Calculated properties

Calculations on the reaction O-H* + VO(OiPr)3 → O-VO(OiPr)2* + iPrOH (first ligand exchange) on α-cristobalite SiO₂(101) with single silanols (one OH per surface Si) at 4.9 per nm² (1.63 nm² supercell) with ωB97M-V//r²SCAN+rVV10 (remark: not checked against measurements) yield an adsorption energy before reaction, E(adsorbed) − E(separated) of -1.43 eV, a reaction energy from separated reactants to separated products of -0.67 eV, a reaction energy for the lowest-energy site found, between separated reactants and separated products of -0.71 eV, a reaction energy ΔE, separated reactants → adsorbed products (before desorption) of -0.75 eV and a product desorption energy of 0.09 eV.